Formula, Case, Theory, Remark, Result
amorphous Ga2O3, "O atom (bonded to 3 Ga at 1.83 to 2.05 Å), defect-free, quenched sample 1", r2SCAN with semicore states, such values missed their lab check; a learned potential made the glass, electric quadrupole coupling constant C_Q of the O-17 nucleus -5.20 MHz
am-InGaZnO4, "O atom (bonded to 1 In, 1 Ga and 2 Zn; 2.47 Å from the defect) at an O vacancy holding one H (charge -1; as H on metal; the missing O was bonded to 3 In and 1 Zn; nearest metals Zn at 1.7 Å, In at 2.0 Å, In at 2.3 Å, In at 2.3 Å and Zn at 3.0 Å)", r2SCAN meta-GGA, "such values missed their lab check; a learned potential made the glass; it may ionize in a larger cell; metals trap two of the electrons, and in HSE06 such forms are almost never as stable as charge +1", electric quadrupole coupling constant C_Q of the O-17 nucleus 3.91 MHz; asymmetry parameter of the nuclear quadrupole interaction 0.32
amorphous phase of In-Ga-Zn-O with 10:1:1 cation stoichiometry, "O atom (bonded to 2 In and 2 Zn; 3.31 Å from the defect) at an O vacancy (charge +2; the missing O was bonded to 2 In and 1 Zn; nearest metals In at 2.1 Å, Zn at 2.2 Å, In at 2.6 Å, In at 3.3 Å and In at 3.4 Å)", HSE06 on r2SCAN geometries, such values missed their lab check; a learned potential made the glass, electric quadrupole coupling constant C_Q of the O-17 nucleus 1.73 MHz
am-In2O3, "O atom (bonded to 3 In; 2.81 Å from the defect) at interstitial H (charge -1; as a hydroxyl; nearest metals In at 2.6 Å, In at 2.7 Å, In at 3.0 Å, In at 3.1 Å and In at 3.2 Å)", LAK on r2SCAN geometries, "such values missed their lab check; a learned potential made the glass; it may ionize in a larger cell; metals trap two of the electrons, and in HSE06 such forms are almost never as stable as charge +1; includes a lasting rearrangement of the glass", electric quadrupole coupling constant C_Q of the O-17 nucleus 4.91 MHz
amorphous In-Ga-Zn oxide (In:Ga:Zn = 1:2:1), "O atom (bonded to 2 In and 1 Ga; 3.78 Å from the defect) at interstitial H (charge -1; as a hydroxyl; nearest metals Ga at 2.4 Å, In at 2.5 Å, Ga at 2.8 Å, Ga at 2.9 Å and In at 3.0 Å)", HSE06 on r2SCAN geometries, "such values missed their lab check; a learned potential made the glass; it may ionize in a larger cell; metals trap two of the electrons, and in HSE06 such forms are almost never as stable as charge +1; includes a lasting rearrangement of the glass", electric quadrupole coupling constant C_Q of the O-17 nucleus 5.44 MHz
amorphous In-Ga-Zn oxide (In:Ga:Zn = 2:1:2), "O atom (bonded to 3 In and 1 Zn; 2.60 Å from the defect) at an O vacancy holding one H (charge -1; as H on metal; the missing O was bonded to 3 In and 1 Ga; nearest metals Ga at 1.6 Å, In at 2.2 Å, In at 2.4 Å, In at 2.5 Å and Ga at 3.4 Å)", HSE06 on r2SCAN geometries, "such values missed their lab check; a learned potential made the glass; the structure isn't a minimum in HSE06; it may ionize in a larger cell; metals trap two of the electrons, and in HSE06 such forms are almost never as stable as charge +1", electric quadrupole coupling constant C_Q of the O-17 nucleus -1.75 MHz
amorphous In-Ga-Zn oxide (In:Ga:Zn = 2:2:1), "O atom (bonded to 2 In and 1 Ga at 1.83 to 2.14 Å), defect-free, quenched sample 5", LAK on r2SCAN geometries, "such values missed their lab check; a learned potential made the glass; the sign means little, as η is near 1", electric quadrupole coupling constant C_Q of the O-17 nucleus 4.79 MHz
amorphous phase of In-Ga-Zn-O with 5:1:3 cation stoichiometry, "O atom (bonded to 3 In at 2.04 to 2.12 Å), defect-free, quenched sample 2", LAK on r2SCAN geometries, such values missed their lab check; a learned potential made the glass, electric quadrupole coupling constant C_Q of the O-17 nucleus 4.29 MHz
amorphous Ga-Zn oxide (Ga:Zn = 1:2), "O atom (bonded to 1 Ga and 2 Zn; 2.76 Å from the defect) at interstitial H (charge -1; as H on metal; nearest metals Ga at 1.5 Å, Zn at 2.2 Å, Zn at 2.3 Å, Zn at 2.9 Å and Zn at 3.4 Å)", HSE06 on r2SCAN geometries, "such values missed their lab check; a learned potential made the glass; usually not the lowest form at this charge; the sign means little, as η is near 1", electric quadrupole coupling constant C_Q of the O-17 nucleus 4.10 MHz
amorphous phase of In-Ga-Zn-O with 3:1:2 cation stoichiometry, "O atom (bonded to 1 In and 2 Ga at 1.82 to 2.27 Å), defect-free, quenched sample 4", r2SCAN meta-GGA, such values missed their lab check; a learned potential made the glass, electric quadrupole coupling constant C_Q of the O-17 nucleus 4.64 MHz; asymmetry parameter of the nuclear quadrupole interaction 0.78
amorphous phase of In-Ga-Zn-O with 1:3:2 cation stoichiometry, "O atom (bonded to 1 In, 1 Ga and 2 Zn; 3.53 Å from the defect) at interstitial H (charge +1; as a hydroxyl; nearest metals Ga at 2.4 Å, Zn at 2.5 Å, Zn at 2.8 Å, Zn at 2.9 Å and Zn at 2.9 Å)", LAK on r2SCAN geometries, such values missed their lab check; a learned potential made the glass, electric quadrupole coupling constant C_Q of the O-17 nucleus 1.99 MHz
amorphous In-Ga-Zn oxide (In:Ga:Zn = 1:1:2), "O atom (bonded to 1 In, 1 Ga and 2 Zn at 1.90 to 2.25 Å), defect-free, quenched sample 4", r2SCAN with semicore states, such values missed their lab check; a learned potential made the glass, electric quadrupole coupling constant C_Q of the O-17 nucleus 3.11 MHz
amorphous phase of In-Ga-Zn-O with 2:1:1 cation stoichiometry, "O atom (bonded to 3 In and 1 Ga; 2.72 Å from the defect) at an O vacancy (charge +2; the missing O was bonded to 1 In and 2 Ga; nearest metals In at 2.1 Å, Ga at 2.6 Å, Ga at 2.7 Å, Zn at 3.2 Å and In at 3.3 Å)", HSE06 on r2SCAN geometries, such values missed their lab check; a learned potential made the glass, electric quadrupole coupling constant C_Q of the O-17 nucleus -1.38 MHz
amorphous phase of In-Ga-Zn-O with 1:4:1 cation stoichiometry, "O atom (bonded to 1 In and 2 Ga; 2.66 Å from the defect) at interstitial H (charge -1; as a hydroxyl; nearest metals Ga at 2.4 Å, In at 2.4 Å, Ga at 2.6 Å, Ga at 2.7 Å and Ga at 3.3 Å)", r2SCAN meta-GGA, "such values missed their lab check; a learned potential made the glass; metals trap two of the electrons, and in HSE06 such forms are almost never as stable as charge +1; includes a lasting rearrangement of the glass", electric quadrupole coupling constant C_Q of the O-17 nucleus 6.03 MHz; asymmetry parameter of the nuclear quadrupole interaction 0.35
amorphous phase of In-Ga-Zn-O with 4:1:1 cation stoichiometry, "O atom (bonded to 3 In and 1 Ga; 3.88 Å from the defect) at interstitial H (charge -1; as a hydroxyl; nearest metals Ga at 2.5 Å, In at 2.6 Å, In at 2.7 Å, Ga at 2.8 Å and In at 3.1 Å)", LAK on r2SCAN geometries, "such values missed their lab check; a learned potential made the glass; metals trap two of the electrons, and in HSE06 such forms are almost never as stable as charge +1; includes a lasting rearrangement of the glass", electric quadrupole coupling constant C_Q of the O-17 nucleus 2.17 MHz